First-principles data

| crystal | symmetry | functional | avg. NN distance at the Hf site (4 neighbors) [Å] |
|---|---|---|---|
| Hf2ZrBaO7 | C2, No. 5 | hybrid DFT (HSE06) | 2.056 |
| Hf2WO6 | C2, No. 5 | DFT (PBEsol) | 1.942 |
| HfGe2Si3N8 | Cc, No. 9 | DFT (r2SCAN) | 2.018 |
| HfLi2Na2S2O2 | C2/m, No. 12 | hybrid DFT (HSE06) | 2.152 |
| HfSeTe | C2 | r2SCAN+D3(BJ) | 2.727 |